{"compound": "adsorbate-free TiN(100) paired with non-crystalline SiO2 bearing 4.1 OH per square nanometre", "system": "initial uptake of (1-ethyl-1,4-cyclohexadiene)(ethylbenzene)ruthenium after the inhibitor butanal (100 Pa; a full layer wherever it stays), partial pressure of the precursor: 10 Pa", "method": "transition-state theory on r2SCAN+rVV10 (no better than guessing on published processes)", "remark": "this method missed its lab check on sticking probabilities; first steps on ideal surfaces, not a film's selectivity; one patch of a glass that a learned potential made; the limits are for a further step that takes 1 s or no time; the reference surface relaxed to a lower form; the slab has a lower form; this approach missed its lab check on selectivity; uptake on SiO2 is rough; uptake on TiN(100) may be too low", "lower limit of log10 of the uptake rate on TiN(100) over that on SiO2 (150 °C)": -59.3, "lower limit of log10 of the uptake rate on TiN(100) over that on SiO2 (250 °C)": -48.7, "lower limit of log10 of the uptake rate on TiN(100) over that on SiO2 (350 °C)": -41.0, "upper limit of log10 of the uptake rate on TiN(100) over that on SiO2 (150 °C)": -54.9, "upper limit of log10 of the uptake rate on TiN(100) over that on SiO2 (250 °C)": -41.5, "upper limit of log10 of the uptake rate on TiN(100) over that on SiO2 (350 °C)": -33.4}
{"compound": "clean (0001) surface of ruthenium", "system": "reaction Hf(NEtMe)4 → Hf(NEtMe)3* + NEtMe* (Hf(NEtMe)4 = tetrakis(ethylmethylamido)hafnium) at a full inhibitor layer of butanal (bound by butanal → C4H7O* + ½ H2; 3.8 per nm²), cell footprint 1.57 nm²", "method": "rev-vdW-DF2//r2SCAN+rVV10", "remark": "not checked against measurements; from a constrained structure, not a true saddle; the inhibitors move aside, over an unknown barrier", "transition-state energy (relative to the separated reactants) [eV]": 1.99, "activation barrier (from the adsorbed state) [eV]": 2.67, "shift of the transition-state energy by the inhibitor (inhibited less uninhibited surface, each at its best site) [eV]": 4.30}
{"compound": "HBr-modified α-Al2O3(0001) (2.9 molecules/nm² adsorbed on the bare surface)", "system": "simulation cell with a 1.37 nm² cross-section parallel to the surface", "method": "r2SCAN+rVV10", "highest occupied level of the slab's upper half (relative to vacuum) [eV]": -7.62, "lowest unoccupied level of the slab's upper half (relative to vacuum) [eV]": -2.74}
{"compound": "amorphous In-Ga-Zn-O (In:Ga:Zn = 1:4:1)", "system": "O atom (bonded to 1 In, 1 Ga and 1 Zn at 1.84 to 2.01 Å), non-defective cell, melt-quench realization 1", "method": "r2SCAN with semicore states", "remark": "such values missed their lab check; a learned potential made the glass", "quadrupole coupling C_Q of ¹⁷O [MHz]": 5.39}
{"compound": "SiMe3F adsorbed on bare C54-TiSi2(001)", "system": "non-dissociative adsorption, θ = 0.64 nm⁻²", "method": "rev-vdW-DF2", "remark": "the thin slab distorts; the surface is metastable, as it has a lower form; at best metastable, as a reacted form is lower in r2SCAN+rVV10", "shortest bond from adsorbate F to surface Ti [Å]": 2.15}
{"compound": "one copper atom on an unsupported, defect-free monolayer of 1T-HfSe2", "method": "HSE06+rVV10 on r2SCAN+rVV10 geometries", "remark": "not checked against measurements; may not be converged", "barrier to pass through the sheet from where it lands [eV]": 2.19}
{"compound": "amorphous InGaZnO4 quenched at 270 K/ps", "system": "Ga atom (bonded to 4 O; 4.00 Å from the defect) at an O vacancy (charge 0; the missing O was bonded to 2 In and 2 Zn; nearest metals Zn at 1.5 Å, Zn at 1.9 Å, In at 1.9 Å, In at 2.4 Å and Ga at 3.5 Å)", "method": "HSE06 on r2SCAN geometries", "remark": "such values missed their lab check; a learned potential made the glass", "quadrupole coupling C_Q of ⁷¹Ga [MHz]": -18.4}
{"compound": "NiSi", "space_group": "Pnma", "system": "substrate-free layer, 1.84 nm thick, parallel to the (010) plane, 11-atomic-layer film with current flowing along [001] at 300 K", "method": "RPBE on rescaled r2SCAN geometries", "remark": "not checked against measurements", "ballistic conductance per width [G₀/nm]": 10.1, "ballistic conductance per cross-sectional area [×10¹⁵ S/m²]": 0.421, "ratio to the bulk's ballistic conductance per area": 0.859, "ratio to the bulk's conductivity (at the same constant relaxation time)": 0.535}
{"compound": "rutile SnO2", "system": "pair made of a Nb substitutional on Sn and a Ga substitutional on Sn, in the q = 0 charge state", "method": "r²SCAN", "Bader charge of Sn (one atom 4.7 Å from the defect's centre) [e]": 2.58, "Bader charge of Sn (one atom 4.9 Å from the defect's centre) [e]": 2.58}
{"compound": "[Ge(HO2)3(OH)3]²⁻(aq)", "system": "octahedral, singlet, ligand bound by 3 O, protonated at O ×3; ligand, in any protonation state: peroxide", "method": "B3LYP-D4/C-PCM with no outer waters", "O-H bond length of the most positive H [Å]": 0.969, "zero-point energy [kJ/mol]": 241.7, "coordination number of Ge": 6}
{"compound": "•N=Si2 center near the interface of Si3N4 on Si(001)", "system": "3.3 Å into the amorphous Si3N4 from interface 1, total charge 0, reaction: N• + H2 → N-H + H", "method": "LC-ωPBE", "remark": "one path at one site in one model; the bonds that change differ from those named; an end point may not be fully relaxed; not checked against measurements", "reaction energy from separated reactants to separated products [eV]": -0.11}
{"compound": "Ge(100)-(2×1) with H-Ge-Ge-H surface dimers", "system": "reaction Ge-H* + Hf(NMe2)4 → Ge-Hf(NMe2)3* + HNMe2 (ligand exchange on a hydrogen-ended surface), cell cross-section 1.28 nm² parallel to the surface", "method": "rev-vdW-DF2//r2SCAN+rVV10", "remark": "not checked against measurements", "adsorption energy before reaction (negative if bound) [eV]": -0.61, "reaction energy (from the separated reactants to the separated products) [eV]": -0.45, "reaction energy (from the separated reactants to the adsorbed products, before desorption) [eV]": -0.80, "desorption energy of the gaseous product [eV]": 0.34}
{"compound": "the reaction SiClOC(CH3)(CHC(CH3)(O))* → acac* + SiCl* on Si-terminated CoSi2(111)", "system": "acac: acetylacetonate", "method": "rev-vdW-DF2", "remark": "this method missed its lab check", "activation barrier from the adsorbed reactant [eV]": 1.10}
{"compound": "interstitial H in a non-crystalline In-Ga-Zn mixed oxide (In:Ga:Zn = 4:2:3 by moles of metal)", "system": "sample #6, 168 atoms", "method": "DD-PBE0 + transition-state theory with r2SCAN prefactors", "remark": "a learned potential made the glass; the activation energy is too high, to judge by measurements", "activation energy of the defect's diffusivity (charge +1, 100 to 400 °C) [eV]": 1.17, "log10 of the diffusivity's Arrhenius prefactor in cm²/s (charge +1, 100 to 400 °C)": -1.2}
{"compound": "diamond cubic Si", "system": "Ta on a lattice site, lowest-energy configuration for each charge state", "method": "HSE06", "transition level above the valence band top at a hydrostatic volume change of -1.5% (+1/0) [eV]": 0.456, "transition level above the valence band top at a hydrostatic volume change of +1.5% (+1/0) [eV]": 0.281, "transition level above the valence band top at -2% biaxial strain in the (001) plane in the most favourable orientation (+1/0) [eV]": 0.350, "transition level above the valence band top at +2% biaxial strain in the (001) plane in the most favourable orientation (+1/0) [eV]": 0.012, "transition level above the valence band top at -1% strain under uniaxial stress along [110] in the most favourable orientation (+1/0) [eV]": 0.367, "transition level above the valence band top at +1% strain under uniaxial stress along [110] in the most favourable orientation (+1/0) [eV]": 0.338}
{"compound": "rhodium interstitial in amorphous SiO2", "system": "charge state +1, averaged over cells", "method": "r2SCAN+rVV10 on r2SCAN geometries", "remark": "the same calculation in r2SCAN missed its lab check; a learned potential made the glass", "barrier to migrate 10 Å from its lowest site [eV]": 0.69}
{"compound": "Si(CH3)3 adsorbed on Al-terminated θ-CuAl2(001)", "method": "optB88-vdW//rev-vdW-DF2", "remark": "the same calculation in rev-vdW-DF2 missed its lab check", "formation energy (against CH4(g), SiH4(g) and H2(g)) [eV]": 0.19}
{"compound": "Ge adsorbed on free-standing single-layer 2H-WSe2", "method": "HSE06", "remark": "not checked against measurements", "binding energy of the free neutral atom to the sheet (positive if bound) [eV]": 0.74}
{"compound": "W native oxide, modeled as a-WO3 with 4.1 OH/nm²", "system": "reaction O-[C5H13O2Si]* + Ru(EtCp)2 → O-Ru(EtCp)* + [C5H13O2Si]EtCp (Ru(EtCp)2 = bis(ethylcyclopentadienyl)ruthenium) at a full inhibitor layer of trimethoxy(propyl)silane (bound by Si(nPr)(OMe)3 + H* → SiC5H13O2* + CH4O; 2.0 per nm²), surface cell area 1.46 nm², p = 10 Pa", "method": "transition-state theory on r2SCAN+rVV10", "remark": "not checked against measurements; a structure isn't fully relaxed; from a constrained structure, not a true saddle; one patch of a glass that a learned potential made; with estimated vibrations", "log10 of the prefactor of the reaction from the adsorbed state in s⁻¹ (250 °C)": 13.2, "log10 of the rate constant of the reaction from the adsorbed state in s⁻¹ (250 °C)": -43.4}
{"compound": "phenol adsorbed on amorphous SiO2 with 4.1 OH per nm²", "system": "non-dissociative adsorption, θ = 0.69 nm⁻²", "method": "RPBE-D3//r2SCAN+rVV10", "remark": "the same calculation in r2SCAN+rVV10 missed its lab check; one small patch, and a learned potential made the glass; the surface is metastable, as it has a lower form", "adsorption energy (negative if bound) [eV]": -1.02}
{"compound": "gas-phase dissociation BH(NEt2)⁻ → B(NEt2) + H⁻", "method": "ωB97M-V//ωB97X-D3(BJ)", "remark": "not checked against measurements; the ion is at best metastable", "dissociation energy at 0 K [eV]": 2.08}
{"compound": "nonpolar o-phase (Pbcn) ZrO2 (111) film with 5 layers of metal ions and vacuum on both sides", "system": "hkl in the 5.0 × 5.6 × 5.2 Å cell setting, 2 H2O/48 Å² adsorbed on each face", "method": "r2SCAN+rVV10", "remark": "not checked against measurements; the Pbcn crystal isn't quite a minimum; it may have no barrier to the lower form; sensitive to the arrangement of H; only metastable; the k-mesh can miss a band edge", "ionisation energy (mean of both faces) [eV]": 7.53, "electron affinity (mean of both faces) [eV]": 2.64, "theoretical band gap (counting any surface states) [eV]": 4.9}
{"compound": "clean (100)-oriented TiN surface", "system": "reaction MoO2Cl2 → MoO2Cl* + Cl* at a full inhibitor layer of acetylacetone (enol) (bound by Hacac → C5H7O2* + ½ H2; 3.4 per nm²), surface cell area 1.78 nm², p = 10 Pa", "method": "transition-state theory on r2SCAN+rVV10", "remark": "not checked against measurements; the adsorbed precursor is ionized, so this holds only at about one per cell; the product can fall back, so it assumes a further step that takes 1 s; with estimated vibrations", "log10 of the net rate per site in s⁻¹, ignoring competing reactions (250 °C)": -4.8, "log10 of the net rate per site in s⁻¹, ignoring competing reactions (400 °C)": -6.8, "log10 of the net rate per site in s⁻¹, ignoring competing reactions (550 °C)": -8.1}
{"compound": "reaction of the OH⁻ anion with Si(OH)2F–OSiH3 (model compound for SiO2) that cleaves the Si–O linkage in water", "system": "no further explicit waters, etchant at 1 mol/L, associative path", "method": "r2SCAN-D4/SMD//B3LYP-D4", "remark": "this method missed its lab check; with so few waters the separated reactants lie too high, so the etchant seems too reactive", "Gibbs energy barrier at 25 °C (largest rise from the reactants or any minimum reached first) [kJ/mol]": 55.0, "log10 of the Eyring rate per bond in s⁻¹ (25 °C, 1 mol/L of etchant)": 3.1}